DFT results

3C-SiC [F-43m], Al on Si's site next to a vacancy of C, in its lowest form at each charge by DD-r2SCAN (remark: not checked against measurements) -> V_rel (q = 0) 1.5 Å³, minimum dE_f/dε over defect orientations for biaxial tensile strain in the (001) plane, charge state 0 -70 meV/%, largest (most positive or least negative) strain derivative of the formation energy among defect orientations, (001) biaxial tension, q = 0 53 meV/%, strain derivative of the defect formation energy for uniaxial stress along [110] (tensile strain positive), charge state 0, minimum over defect orientations -80 meV/%, maximum ∂E_form/∂ε over orientations, uniaxial tension along [110] with lateral relaxation, charge state 0 45 meV/%
α-quartz GeO2 [P3121], interstitial Ti, in the lowest form on its migration path by HSE (remark: not checked against measurements) -> charge-state +2 relaxation volume, Fermi level pinned to the valence band edge 16.3 Å³, Ω_rel for q = +2 with E_F at the conduction-band minimum 34.2 Å³
gallium arsenide (GaAs), Be-for-Ga substitution complexed with a Sn-for-Ga substitution, lowest-energy configuration for each charge state by r²SCAN -> V_rel (q = 0) -1.3 Å³, minimum dE_f/dε over defect orientations for biaxial tensile strain in the (001) plane, charge state 0 6 meV/%, largest (most positive or least negative) strain derivative of the formation energy among defect orientations, (001) biaxial tension, q = 0 8 meV/%, ∂E_form/∂ε for [110] uniaxial loading with free lateral relaxation, tensile strain positive, charge 0 3 meV/%
monoclinic hafnium oxide [P21/c], Ca-for-Hf substitution complexed with interstitial Cu, lowest-energy configuration for each charge state by r²SCAN (remark: not checked against measurements) -> charge-state -1 relaxation volume, Fermi level pinned to the valence band edge 14.3 Å³, Ω_rel for q = -1 with E_F at the conduction-band minimum 13.4 Å³, formation energy shift per percent of tensile biaxial (001) strain, q = -1, at E_F = E_V -259 meV/%, slope of defect formation energy vs. tensile strain, uniaxial stress along [100], charge -1, Fermi level at the valence band edge -119 meV/%
palladium (Pd) [Fm-3m], F diffusing interstitially, at the highest-energy saddle point for 3D diffusion, F coordinated by 4 Pd by r²SCAN (remark: run without spin, though r2SCAN would give the crystal moments; rough, from a coarse k-mesh) -> relaxation volume 16.9 Å³
zinc oxide (ZnO), Pt-for-Zn substitution, lowest-energy configuration for each charge state by HSE (remark: not checked against measurements) -> charge-state +1 relaxation volume, Fermi level pinned to the valence band edge 9.1 Å³, Ω_rel for q = +1 with E_F at the conduction-band minimum 11.7 Å³, formation energy shift per percent of tensile biaxial (001) strain, q = +1, at E_F = E_V -186 meV/%, minimum ∂E_form/∂ε over orientations, uniaxial tension along [100] with lateral relaxation, charge state +1, Fermi level at E_v -119 meV/%, max. dE_f/dε over orientations (uniaxial stress ∥ [100], tensile ε > 0, q = +1, E_F = E_VBM) -19 meV/%
silicon (Si), substitutional Bi complexed with substitutional Te, lowest-energy configuration for each charge state by DD-r2SCAN -> charge-state +1 relaxation volume, Fermi level pinned to the valence band edge 26.9 Å³, Ω_rel for q = +1 with E_F at the conduction-band minimum 24.2 Å³, formation energy shift per percent of tensile biaxial (001) strain, q = +1, at E_F = E_V -210 meV/%, minimum ∂E_form/∂ε over orientations, uniaxial tension along [110] with lateral relaxation, charge state +1, Fermi level at E_v -118 meV/%, max. dE_f/dε over orientations (uniaxial stress ∥ [110], tensile ε > 0, q = +1, E_F = E_VBM) -79 meV/%
carbon (C) [Fd-3m], substitutional Ge complexed with substitutional Mg, lowest-energy configuration for each charge state by r²SCAN -> charge-state +1 relaxation volume, Fermi level pinned to the valence band edge 18.0 Å³, Ω_rel for q = +1 with E_F at the conduction-band minimum 18.8 Å³, (dE_f/dε_∥)_min over orientations, (001) biaxial strain, tension positive, q = +1, E_F = E_VBM -953 meV/%, largest (most positive) strain derivative of the formation energy among defect orientations, (001) biaxial tension, charge state +1, Fermi level at the valence band maximum -879 meV/%, minimum ∂E_form/∂ε over orientations, uniaxial tension along [110] with lateral relaxation, charge state +1, Fermi level at E_v -634 meV/%, max. dE_f/dε over orientations (uniaxial stress ∥ [110], tensile ε > 0, q = +1, E_F = E_VBM) -276 meV/%
gallium nitride (GaN), Zn-for-Ga substitution complexed with interstitial F, lowest-energy configuration for each charge state by r²SCAN (remark: not checked against measurements) -> V_rel (q = 0) 11.5 Å³, formation energy sensitivity to equibiaxial tensile strain in the (001) plane for the defect with charge 0, ∂E_form/∂ε -255 meV/%, strain derivative of the defect formation energy for uniaxial stress along [100] (tensile strain positive), charge state 0, minimum over defect orientations -133 meV/%, maximum ∂E_form/∂ε over orientations, uniaxial tension along [100] with lateral relaxation, charge state 0 -36 meV/%
tantalum (Ta) [Im-3m], substitutional Pd complexed with the vacancy, at the global minimum of its migration energy profile by GGA-PBEsol (remark: this method missed its lab check) -> relaxation volume -11.6 Å³
titanium disilicide (TiSi2) [Cmcm], interstitial B, most favorable position, B surrounded by 3 Si and 2 Ti atoms by r²SCAN (remark: rough, from a coarse k-mesh) -> relaxation volume 12.1 Å³
theta-TaN [P-6m2], Co on Ta's site next to a vacancy of Ta, in the lowest form on its migration path by r²SCAN (remark: a rival form or path lies close; not checked against measurements) -> relaxation volume -6.6 Å³